Simulation summary

Crystal  System  Functional  Remark  Shortest adsorbate-to-substrate C–Mo bond distance [Å]  Maximum C–H bond distance in the adsorbate [Å]
CH3(ads) on Mo(110) with an initial acetylacetonate coverage of 2.3 per nm²  1.75 nm² cell, acac: acetylacetonate  rev-vdW-DF2  the layer has a lower arrangement that the search missed  2.27  1.13